Simulation summary

When triclinic C18H24N10O12Zn (space group #2) is calculated with r2SCAN+rVV10, the average QTAIM charge of Zn is 1.45 e, the average QTAIM charge of C is 0.54 e, the average QTAIM charge of O is -1.27 e, the average QTAIM charge of N is -0.59 e and the average QTAIM charge of H is 0.42 e. We ran r²SCAN on tetragonal V12MoRu3 (space group #123) and found that its average QTAIM charge of V is 0.49 e, its average QTAIM charge of Mo is -0.89 e and its average QTAIM charge of Ru is -1.65 e. We ran r²SCAN on hexagonal BaAlGe (space group #187) and found that its average QTAIM charge of Ba is 1.16 e, its average QTAIM charge of Al is 1.02 e and its average QTAIM charge of Ge is -2.19 e. When orthorhombic chromium pentafluoride (CrF5) (space group #19) is calculated with r2SCAN+U+rVV10, the average QTAIM charge of Cr is 2.48 e and the average QTAIM charge of F is -0.50 e. We ran r²SCAN on trigonal Mg2SeS (space group #156) and found that its average QTAIM charge of Mg is 1.67 e, its average QTAIM charge of Se is -1.65 e and its average QTAIM charge of S is -1.69 e. When AgIn6Ga3 (space group P21/c) is calculated with r²SCAN, the average QTAIM charge of Ag is -0.46 e, the average QTAIM charge of In is 0.17 e and the average QTAIM charge of Ga is -0.19 e. We ran r²SCAN on hexagonal SmCrGe3 (space group #194) and found that its average QTAIM charge of Sm is 1.58 e, its average QTAIM charge of Cr is 0.67 e and its average QTAIM charge of Ge is -0.75 e. When trigonal Ca2RuGa6 (space group #164) is calculated with r²SCAN, the average QTAIM charge of Ca is 1.35 e, the average QTAIM charge of Ru is -0.98 e and the average QTAIM charge of Ga is -0.29 e. When Sr3In2Sn9 (space group Immm) is calculated with r²SCAN, the average QTAIM charge of Sr is 1.38 e, the average QTAIM charge of In is -0.14 e and the average QTAIM charge of Sn is -0.43 e. When monoclinic Ba3Cu17AgP6 (space group #12) is calculated with r²SCAN, the average QTAIM charge of Ba is 1.36 e, the average QTAIM charge of Cu is 0.10 e, the average QTAIM charge of Ag is -0.16 e and the average QTAIM charge of P is -0.94 e. We ran r²SCAN on monoclinic Co5Rh2 (space group #15) and found that its average QTAIM charge of Co is 0.18 e and its average QTAIM charge of Rh is -0.44 e. When Tl3Bi2I9 (space group P21/c) is calculated with r2SCAN+rVV10, the average QTAIM charge of Tl is 0.62 e, the average QTAIM charge of Bi is 1.17 e and the average QTAIM charge of I is -0.47 e. When cubic MoFe3 (space group #225) is calculated with r²SCAN, the average QTAIM charge of Mo is 0.29 e and the average QTAIM charge of Fe is -0.10 e. When trigonal Ba3SrZn8 (space group #156) is calculated with r²SCAN, the average QTAIM charge of Ba is 1.02 e, the average QTAIM charge of Sr is 1.26 e and the average QTAIM charge of Zn is -0.54 e. When tetragonal CrNi12Sb3 (space group #123) is calculated with r²SCAN, the average QTAIM charge of Cr is 0.85 e, the average QTAIM charge of Ni is -0.15 e and the average QTAIM charge of Sb is 0.32 e. We ran r²SCAN on Ni2AgAl3 (space group P4/mmm) and found that its average QTAIM charge of Ni is -2.04 e, its average QTAIM charge of Ag is -0.84 e and its average QTAIM charge of Al is 1.64 e. We ran r²SCAN on monoclinic Pd7Bi3 (space group #12) and found that its average QTAIM charge of Pd is -0.24 e and its average QTAIM charge of Bi is 0.57 e. When orthorhombic CoPd2S2 (space group #72) is calculated with r²SCAN, the average QTAIM charge of Co is 0.51 e, the average QTAIM charge of Pd is 0.24 e and the average QTAIM charge of S is -0.49 e. When trigonal MoAlSi (space group #153) is calculated with r²SCAN, the average QTAIM charge of Mo is -0.74 e, the average QTAIM charge of Al is 1.70 e and the average QTAIM charge of Si is -0.96 e. When BaCaAg3 (space group Cmcm) is calculated with r²SCAN, the average QTAIM charge of Ba is 1.26 e, the average QTAIM charge of Ca is 1.36 e and the average QTAIM charge of Ag is -0.87 e. When orthorhombic Pd14CuSn (space group #38) is calculated with r²SCAN, the average QTAIM charge of Pd is -0.08 e, the average QTAIM charge of Cu is 0.24 e and the average QTAIM charge of Sn is 0.89 e. When ScPdCu (space group I4mm) is calculated with r²SCAN, the average QTAIM charge of Sc is 1.58 e, the average QTAIM charge of Pd is -1.08 e and the average QTAIM charge of Cu is -0.50 e. We ran r2SCAN+rVV10 on orthorhombic PbH4Se (space group #63) and found that its average QTAIM charge of Pb is 0.90 e, its average QTAIM charge of H is -0.01 e and its average QTAIM charge of Se is -0.86 e. We ran r2SCAN+rVV10 on Tl4OTe (space group P21/m) and found that its average QTAIM charge of Tl is 0.48 e, its average QTAIM charge of O is -1.17 e and its average QTAIM charge of Te is -0.75 e. When SiTe2 (space group Ibam) is calculated with r2SCAN+rVV10, the average QTAIM charge of Si is 0.90 e and the average QTAIM charge of Te is -0.45 e. When trigonal Hf2ZrTaFe8 (space group #156) is calculated with r²SCAN, the average QTAIM charge of Hf is 1.32 e, the average QTAIM charge of Zr is 1.41 e, the average QTAIM charge of Ta is 0.62 e and the average QTAIM charge of Fe is -0.58 e. When monoclinic Zr3Fe4As4 (space group #6) is calculated with r²SCAN, the average QTAIM charge of Zr is 1.50 e, the average QTAIM charge of Fe is 0.15 e and the average QTAIM charge of As is -1.27 e. We ran r2SCAN+rVV10 on monoclinic K2PaI8 (space group #12) and found that its average QTAIM charge of K is 0.84 e, its average QTAIM charge of Pa is 2.14 e and its average QTAIM charge of I is -0.48 e. We ran r²SCAN on orthorhombic SrCa3Ag4 (space group #25) and found that its average QTAIM charge of Sr is 1.30 e, its average QTAIM charge of Ca is 1.35 e and its average QTAIM charge of Ag is -1.33 e. We ran r2SCAN+U on tetragonal CeMn2Ge4O12 (space group #125) and found that its average QTAIM charge of Ce is 2.53 e, its average QTAIM charge of Mn is 1.59 e, its average QTAIM charge of Ge is 2.48 e and its average QTAIM charge of O is -1.30 e. When CsNaPtSb2 (space group Cmcm) is calculated with r2SCAN+rVV10, the average QTAIM charge of Cs is 0.69 e, the average QTAIM charge of Na is 0.83 e, the average QTAIM charge of Pt is -0.89 e and the average QTAIM charge of Sb is -0.32 e. When tetragonal FeCoRh4 (space group #123) is calculated with r²SCAN, the average QTAIM charge of Fe is 0.62 e, the average QTAIM charge of Co is 0.39 e and the average QTAIM charge of Rh is -0.25 e.